Computed values

The Ba_La defect in LaPdSi in P213 (25% Ba doping) was studied in SCAN+rVV10 (remark: doubtful: the average over energy may be far from the value at the Fermi level itself, and can even change the other way), where its DOS near EF (about ±0.4 eV) equals 0.511 states/eV per atom. Within r2SCAN, the neutral Al_Y defect (13-fold site) in Y9Al3N2 in P-3m1 (28-atom simulation cell) is found to have a DOS near EF (about ±0.4 eV) of 0.617 states/eV per atom.